Computed values

Q: What does LDA give for a free-standing 2D crystal of HfNbS8Zr2 (space group C2/m, No. 12) (layer count 2)?
A: The E_vac − EF is 5.74 eV.